{"compound": "ordered Hf0.5Zr0.5O2", "space_group": "No. 7", "system": "Ti replacing Zr (Ti(Zr)), 1 in 4", "method": "MACE-MPA-0 (machine-learned potential)", "substitution energy E_sub [eV]": 1.33}
{"compound": "GaBP2", "space_group": "No. 115", "system": "Cd replacing Ga (Cd(Ga)), 1 in 8", "method": "rSCAN", "remark": "doubtful: it includes the strain energy of another functional's geometry", "substitution energy E_sub [eV]": 1.74}
{"compound": "A15 IrNb3", "system": "W replacing Nb (W(Nb)), 1 in 24", "method": "PBEsol", "substitution energy E_sub [eV]": 0.51}
{"compound": "ordered Si1.5Ge0.5C", "space_group": "No. 119", "system": "Al replacing Si (Al(Si)) (next to 4 C), 1 in 15", "method": "MACE-MPA-0 (machine-learned potential)", "substitution energy E_sub [eV]": -0.09}
{"compound": "MgO", "space_group": "Fm-3m", "system": "Zn substituting for Mg, 1 in 16", "method": "r²SCAN", "substitution energy E_sub [eV]": 2.95}
{"compound": "Ti2CN", "space_group": "No. 166", "system": "P replacing C (P(C)), 1 in 7", "method": "MACE-MPA-0 (machine-learned potential)", "substitution energy E_sub [eV]": 1.00}
{"compound": "ZrGa3", "space_group": "I4/mmm", "system": "Sc substituting for Zr, 1 in 9", "method": "PET-OMat-S (machine-learned potential)", "substitution energy E_sub [eV]": 0.20}
{"compound": "ordered W0.5Mo0.5N", "space_group": "No. 194", "system": "C replacing N (C(N)), 1 in 16", "method": "PBE", "remark": "doubtful: it includes the strain energy of another functional's geometry", "substitution energy E_sub [eV]": 0.37}